Simulation summary

1. free-standing (100) slab of monoclinic (P21/c) HfO₂ with 6 cation layers, with 1 NH3 taken up on each face per 27 Å² cell: HSE06 on r2SCAN+rVV10 geometries (remark: not checked against measurements) surface energy (mean of both faces, relative to the crystal and free NH3 at 0 K) 0.96 J/m², energy measured from the monoclinic (P21/c) bulk and a reservoir of free NH₃ at 0 K 272.5 meV per cation, integral adsorption energy per NH₃, starting from the uncovered film (negative for exothermic uptake) -1.458 eV